Simulation summary

Q: What does HSE06 give for tetragonal HgZnSe2 (I-42d, tetragonal)?
A: The a-axis length is 5.949 Å, the unit-cell parameter c is 11.78 Å, the crystal density is 6.751 g/cm3, the mean NN distance is 2.523 Å and the shortest interatomic distance d_min is 2.475 Å.

Task: estimate the GAM result for orthorhombic Sr3Ga4(010) surface (Immm, orthorhombic) (11.8 Å film) (remark: doubtful: it includes the strain energy of another functional's geometry).
Answer: surface energy per unit area 0.67 J/m^2

Q: What does r2SCAN give for a neutral O interstitial in Sn3Si4C3 (P1) (30-atom cell, from the pure elements)?
A: The E_form is -2.98 eV.

Q: What does PET-MAD-S 1.6 (machine-learned potential) give for SrMgAu2Ge2 (P-3m1)?
A: The G_Hill is 23.72 GPa, the Young's modulus (Voigt–Reuss–Hill average) is 63.66 GPa, the C11 is 147.7 GPa, the C12 is 67.80 GPa, the C13 is 40.16 GPa and the C33 is 69.95 GPa.

Task: estimate the r2SCAN result for monoclinic ZrTiO4(001) surface (P2_1, monoclinic) (10.2 Å film).
Answer: E_vac − E_VBM 4.22 eV

Task: estimate the PBEsol result for orthorhombic Sc14HfTi (Amm2, orthorhombic).
Answer: average DOS within approximately ±0.4 eV of the Fermi level 1.597 states/eV per atom

Task: estimate the r2SCAN result for tetragonal SrNi4In2(101) surface (I4/mcm, tetragonal) (11.0 Å film).
Answer: mean NN distance 2.523 Å, separation of the film's two opposite outermost atomic planes 10.21 Å and shortest interatomic distance d_min 2.268 Å

Q: What does r2SCAN give for tetragonal PrY3Cu8P8 (I4mm, tetragonal)?
A: The net spin moment is 0.12 Bohr magnetons per atom.